compound & space group & theory & remark & formation energy [eV/atom] \\
\hline
W$_{2}$CoAl$_{3}$ & R$\bar{3}$m & WC & doubtful: it includes the strain energy of another functional's geometry & -0.24 \\
RbSc2TlSe4 & P-6m2 & PET-OMAD-S (machine-learned potential) & - & -1.43 \\
K$_{2}$N$_{2}$F & C2/m & r2SCAN+rVV10 & - & -1.33 \\
ZrWN$_{2}$ & P$\bar{6}$ & r²SCAN & - & -1.17 \\
Hf$_{3}$Sn$_{2}$S$_{3}$Se$_{7}$ & P3m1 & r2SCAN+rVV10 & - & -1.20 \\
Zr$_{4}$Ni$_{4}$LiAg & P4/mnc & PET-OMat-S (machine-learned potential) & - & -0.34 \\
Zr$_{3}$Ga$_{3}$Al$_{2}$ & Pmmm & r2SCAN+SOC & - & -0.55 \\
C$_{16}$H$_{8}$S$_{3}$ & P2$_{1}$2$_{1}$2$_{1}$ & r2SCAN+D3(BJ) & - & 0.02 \\
HfNiGe & P21/m & PET-OMat-S (machine-learned potential) & - & -0.72 \\
Cs$_{4}$Au$_{2}$PBi & Amm2 & TPSS & - & -0.41 \\
Sr$_{3}$Lu$_{4}$O$_{9}$ & R3 & GGA-PBEsol & - & -3.31 \\
Ge$_{2}$H$_{12}$Ga$_{2}$N$_{2}$ & P2$_{1}$/c & vdW-DF3-opt1 & doubtful: it includes the strain energy of another functional's geometry & -0.09 \\
Y2Zr2S7 & Fd-3m & MS0 & - & -1.81 \\
Na$_{2}$Zn$_{2}$AsP & P$\bar{4}$m2 & MS1 & - & -0.26 \\
Hf$_{2}$ZrSe$_{3}$Te$_{3}$ & P3m1 & LDA & - & -1.12 \\
HfPo & P6$_{3}$/mmc & GGA-PBEsol & - & -0.04 \\
ScHfZr2N4 & P2/m & HSE06 & - & -1.92 \\
trirutile ZnTa$_{2}$O$_{6}$ & - & LDA & doubtful: it includes the strain energy of another functional's geometry & -2.87 \\
Na$_{2}$H$_{4}$InO$_{4}$F & P4/nmm & GAM & - & -1.39 \\
copper gold telluride (Cu₃AuTe₂) & I4₁32 & GGA-PBEsol & - & 0.09 \\
Sc2NaAgTe4 & Ima2 & WC & doubtful: it includes the strain energy of another functional's geometry & -0.92 \\
Cd4SnS3Te2 & R3m & optB88-vdW & doubtful: it includes the strain energy of another functional's geometry & -0.51 \\
ZrSiC2 & P-4m2 & RPA@r2SCAN & - & 0.03 \\
C$_{10}$H$_{12}$Sb$_{2}$O$_{4}$ & P$\bar{1}$ & r2SCAN+D3(BJ)-ATM & - & -0.21 \\